{"formula": "Si(100)-(2×1):OH,H (one OH and one H per dimer, same-side OH ordering along the row)", "case": "one impact of a neutral 25 eV Ar atom, along the surface normal, aiming point 0.1 Å from the uppermost Si atom, trajectory missing H 2.0 Å above the top by 0.97 Å and O 1.5 Å above the top by 0.73 Å, 0 K slab, depth d > 0 below the host's highest atom, d < 0 above it", "xc": "r2SCAN molecular dynamics", "remark": "the total energy wasn't well conserved; one trajectory, not a mean", "projectile KE after 39.3 fs [eV]": 6.36, "projectile KE after 53 fs [eV]": 2.25, "projectile KE after 128.1 fs [eV]": 0.40, "projectile KE after 209.5 fs [eV]": 0.52, "projectile KE after 247.2 fs [eV]": 0.62, "projectile KE after 313.6 fs [eV]": 0.74}
{"formula": "reaction Rh(acac)(cod)* + O* → Rh(cod)* + CH3C(O)2CHC(CH3)O* on Rh(100)", "case": "acac: acetylacetonate, cod: 1,5-cyclooctadiene", "xc": "RPBE//rev-vdW-DF2", "remark": "this method puts whole depositions too far uphill", "ΔE_r (each adsorbed species calculated separately) [eV]": -0.24}
{"formula": "transition state of the gas-phase abstraction Rh(C2H4)2(acac) + Br → Rh(CH3C(O)CHC(CH2)O)(C2H4)2 + HBr", "case": "doublet path; acac: acetylacetonate", "xc": "ωB97X-D3(BJ)", "modulus of the imaginary frequency ω‡ [cm^-1]": 666, "net charge of the first reactant fragment from Hirshfeld population analysis [e]": 0.18, "net spin population (α − β) on the first reactant moiety": 0.72}
{"formula": "tantalum mononitride (TaN)", "sg": "P-6m2", "case": "substrate-free layer, 3.03 nm thick, parallel to the (0001) plane, 21-layer slab, Ta-terminated on both sides", "xc": "DFT (r2SCAN)", "remark": "this method missed its lab check on elements' work functions; magnetic here, unlike the bulk, perhaps spuriously", "Φ [eV]": 5.13}
{"formula": "t-HfO2:Ag (P42/nmc) with 6.25% Ag on the cation sublattice and 4.69% charge-compensating V_O on the O sublattice", "case": "fully relaxed, single Hf30Ag2O61 SQS", "xc": "DFT-PBEsol", "remark": "the same calculation in r2SCAN+rVV10 missed its lab check; the tetragonal cell is distorted, and is tetragonal only on average", "ΔE vs. Pca2_1 [meV per formula unit]": -14.8}
{"formula": "amorphous In-Ga-Zn oxide (In:Ga:Zn = 2:3:1)", "case": "H atom (neighbours Ga at 1.66 Å (which has 4 O), In at 2.38 Å (5 O); nearest O at 2.56 and 2.57 Å) at an O vacancy holding one H (charge +1; as H on metal; the missing O was bonded to 1 In, 2 Ga and 1 Zn; nearest metals Ga at 2.0 Å, Zn at 2.1 Å, In at 2.3 Å, Ga at 2.4 Å and Ga at 3.4 Å)", "xc": "DFT (r2SCAN)", "remark": "such values missed their lab check, which had only other elements; a learned potential made the glass; includes a lasting rearrangement of the glass", "²H QCC (C_Q) [MHz]": 0.061, "EFG asymmetry parameter η": 0.13}
{"formula": "reaction MoCp(CO)2(NO)* → Mo(cyclo[CCHCHCHCH])(CO)2(NO)* + H* on Mo(110) precovered with 11.4 O per nm²", "case": "A = 1.75 nm²", "xc": "harmonic transition-state theory on rev-vdW-DF2", "remark": "this method missed its lab check on clean surfaces' barriers; the layer has a lower arrangement that the search missed; the layer rearranges into a higher form than its reference, and a lower one may exist; may be too fast, as any rise to the separated fragments isn't counted", "log10 γ (reaction probability per gas-phase collision with the surface, no blocking by the layer, 300 °C)": 0.0}
{"formula": "p(2×2) asymmetric-dimer phase of bare Ge(100)", "case": "band of the antisymmetric C-H stretch of CH3 bonded to N (the lower in wavenumber of 2 such; one mode per cell) at the reacting site after the step Hf(NEtMe)4 → Hf(NEtMe)3* + NEtMe*, simulation cell of 1.3 nm²", "xc": "rev-vdW-DF2", "remark": "not checked against measurements; the product may have lower forms", "infrared band strength per cell for out-of-plane polarisation [km/mol]": 0.4}